Simulation summary

When a (010)-oriented surface of orthorhombic NiGe (Pnma, no. 62) (film thickness 3.5 Å) is calculated with DFT (PBE), the electronic DOS in a window of about ±0.4 eV centered on the Fermi energy is 0.681 states/eV per atom.
We ran DFT (PBEsol) on a neutral Si vacancy (site 1 of 4) in GeSi2N4 (Pm) (28-atom cell) and found that its mean outward displacement of first-shell atoms from the defect site is 0.127 Å and its displacement d_max of the most displaced host atom is 0.198 Å.
We ran DFT (r2SCAN) on Hf3Nb2C2N3 (Imm2) and found that its formation energy is -1.41 eV atom⁻¹.
We ran DFT (r2SCAN) on rhombohedral ordered PbS₀.₆Se₀.₂Te₀.₂ (R3m, no. 160) and found that its calculated band gap is 0.61 eV.
We ran EAM (force field) on Co3Pd4 (C2/m) and found that its frequency of the lowest Γ-point optical mode (negative values denote imaginary frequencies) is 90.86 1/cm.
We ran DFT (PBE) on cubic K₂WCl₆ (potassium tungsten chloride) (Fm3̄m, no. 225) (remark: doubtful) and found that its electronic DOS in a window of about ±0.4 eV centered on the Fermi energy is 0.775 states/eV per atom.
When the (11-20) surface of CaMgSi (P-6m2) (9.1 Å film) is calculated with vdW-DF-C09, the work function is 3.31 eV.
We ran DFT (r2SCAN) on a (100)-oriented surface of tetragonal LiInO₂ (film thickness 4.3 Å) and found that its electron affinity χ is 3.31 eV.
When an isolated sheet of NiPSe₃ is calculated with optB86b-vdW (remark: not the ground state), the electronic DOS in a window of about ±0.4 eV centered on the Fermi energy is 0.516 states/eV per atom, the spin polarization near EF is 1.90 % and the highest spin moment of any atom is 0.898 μ_B.
When LiC6 (P6/mmm) is calculated with DFT (PBEsol), the electronic DOS in a window of about ±0.2 eV centered on the Fermi energy is 0.158 states/eV per atom.
We ran rev-vdW-DF2 on an isolated sheet of monoclinic PbV₂O₆ (lead vanadium oxide) (C2/m, no. 12) (2-layer stack) and found that its energy of cleavage is 0.72 J/m2.
When a neutral Mo-on-Nb antisite defect (Mo_Nb) in hexagonal NbMoS₄ (niobium molybdenum sulfide) (P6̄m2, no. 187) (supercell of 24 atoms) is calculated with PBE+D3(BJ) (remark: doubtful), the electronic DOS in a window of about ±0.4 eV centered on the Fermi energy is 0.303 states/eV per atom.
We ran DFT (PBEsol) on a neutral Ga vacancy (site 4 of 5) in Ga5AlN6 (Cm) (36-atom cell) and found that its calculated maximum gap around the Fermi energy is 1.623 eV and its calculated occupied-unoccupied gap is 0.000 eV.
When a neutral Cd-on-Zn antisite defect (Cd_Zn) in trigonal ordered Cd₀.₅Hg₀.₂₅Zn₀.₂₅Te (P3m1, no. 156) (supercell of 32 atoms) is calculated with DFT (r2SCAN), the mean outward displacement of first-shell atoms from the defect site is 0.127 Å and the displacement d_max of the most displaced host atom is 0.144 Å.
When monoclinic Sn₃Ge₃Se₂STe₃ (Cm, no. 8) is calculated with DFT (r2SCAN), the formation energy is -0.21 eV atom⁻¹.
When a (110)-oriented surface of tetragonal NaBi intermetallic (P4/mmm, no. 123) (film thickness 4.8 Å) is calculated with DFT (r2SCAN) (remark: doubtful), the surface energy γ is 0.25 J/m2.